Simulation summary

We ran r2SCAN on NiRuZnGe (space group F-43m) and found that its perceptual lightness L* is 76, its colour parameter a* is 4, its CIE b* is 6 and its C* (CIELAB color) is 7.

When Sc₂ZrSe₄ (space group C2/m) is calculated with r2SCAN, the perceptual lightness L* is 53, the colour parameter a* is 3, the CIE b* is -11 and the C* (CIELAB color) is 11.

When TaNi₄Ag (space group F4̄3m) is calculated with r2SCAN, the perceptual lightness L* is 79, the colour parameter a* is 7, the CIE b* is 0.00 and the C* (CIELAB color) is 7.

When Ca2Pt4AuGe3 (space group P-4m2) is calculated with r2SCAN, the perceptual lightness L* is 79, the colour parameter a* is 4, the CIE b* is 11 and the C* (CIELAB color) is 12.

When CeCr2B6 (space group Immm) is calculated with r2SCAN, the perceptual lightness L* is 77, the colour parameter a* is -2, the CIE b* is 6 and the C* (CIELAB color) is 7.

We ran r2SCAN on Ca₃Pd₂Ag₇ (space group R3̄m) and found that its perceptual lightness L* is 80, its colour parameter a* is 8, its CIE b* is 7 and its C* (CIELAB color) is 11.

We ran r2SCAN+rVV10 on LaYAsTe (space group R3m) and found that its perceptual lightness L* is 58, its colour parameter a* is -4, its CIE b* is -6 and its C* (CIELAB color) is 7.

When Sr2NiAuN (space group P4/mmm) is calculated with r2SCAN, the perceptual lightness L* is 74, the colour parameter a* is -3, the CIE b* is 4 and the C* (CIELAB color) is 5.

When Mo₂Te₃Se (space group Pm) is calculated with r2SCAN+rVV10, the perceptual lightness L* is 69, the colour parameter a* is 0.00, the CIE b* is -4 and the C* (CIELAB color) is 4.

When LaYW₂C₃ (space group Cm) is calculated with r2SCAN, the perceptual lightness L* is 71, the colour parameter a* is 6, the CIE b* is 3 and the C* (CIELAB color) is 7.

We ran r2SCAN on ScNi2B2 (space group I4/mmm) and found that its perceptual lightness L* is 81, its colour parameter a* is 2, its CIE b* is 7 and its C* (CIELAB color) is 7.

We ran r2SCAN on VRuB (space group P6̄2m) and found that its perceptual lightness L* is 81, its colour parameter a* is -2, its CIE b* is -1 and its C* (CIELAB color) is 3.

We ran r2SCAN on ZrNbIr₆ (space group P4/mmm) and found that its perceptual lightness L* is 80, its colour parameter a* is -2, its CIE b* is -4 and its C* (CIELAB color) is 4.

We ran r2SCAN on Cs2RbPa2O7 (space group I4/mmm) and found that its perceptual lightness L* is 34, its colour parameter a* is 3, its CIE b* is 2 and its C* (CIELAB color) is 4.

We ran r2SCAN on Pt7InSn2Bi2 (space group I4/mmm) and found that its perceptual lightness L* is 84, its colour parameter a* is 0.00, its CIE b* is 0.00 and its C* (CIELAB color) is 0.00.

When La₂Ru₅B₄ (space group Fmmm) is calculated with r2SCAN, the perceptual lightness L* is 72, the colour parameter a* is 1, the CIE b* is -2 and the C* (CIELAB color) is 2.